Calculated properties

LDA run on W2TaMo3 in P4mm finished: density of states within about 0.2 eV of the Fermi energy = 0.480 states/eV per atom
LDA run on TiIrRuAl6 in P4mm finished: density of states within about 0.2 eV of the Fermi energy = 0.527 states/eV per atom
BEEF-vdW run on HfTiSi in Ima2 finished: density of states within about 0.2 eV of the Fermi energy = 0.487 states/eV per atom
r2SCAN+D3(BJ)-ATM run on CaMgZn2Al in I-4m2, +1.5% biaxial strain in the (001) plane, other dimensions held finished: density of states within about 0.2 eV of the Fermi energy = 0.461 states/eV per atom, energy difference ΔE with respect to the unstrained lattice = 3.473 meV/atom, average in-plane stress (σxx + σyy)/2 (tensile > 0) = 1.742 GPa
optB86b-vdW run on TiHf4AlC2 in P-6m2 finished: density of states within about 0.2 eV of the Fermi energy = 0.413 states/eV per atom
MGGAC run on LaAuZn2Sn in I4mm finished: density of states within about 0.2 eV of the Fermi energy = 0.396 states/eV per atom
r2SCAN run on Nb2C in Pnnm finished: density of states within about 0.2 eV of the Fermi energy = 0.395 states/eV per atom, orientationally averaged unscreened plasma frequency = 3.807 eV, orientationally averaged ρλ figure of merit = 16.04 10⁻¹⁶ Ω m², E − E(P-3m1) = 0.33 meV/atom
LDA run on Ti4Mg3 in P6/mmm finished: density of states within about 0.2 eV of the Fermi energy = 1.457 states/eV per atom
LDA run on Ti4Pt in R-3m finished: density of states within about 0.2 eV of the Fermi energy = 1.403 states/eV per atom
PBEsol run on LiCo2Ge in Fm-3m finished: density of states within about 0.2 eV of the Fermi energy = 0.629 states/eV per atom, Fermi-surface average of vF = 3.576 10⁵ m/s, orientationally averaged unscreened plasma frequency = 5.145 eV, orientationally averaged ρλ figure of merit = 9.585 10⁻¹⁶ Ω m²
r2SCAN run on Ge7C in Cm finished: density of states within about 0.2 eV of the Fermi energy = 0.108 states/eV per atom
r2SCAN run on ZrNi2Zn3 in P6/mmm finished: density of states within about 0.2 eV of the Fermi energy = 0.627 states/eV per atom